Computed values

monoclinic InPdRhMn in No. 11, (122̄) facet / DFT (r2SCAN) / specific surface energy: 1.43 J/m²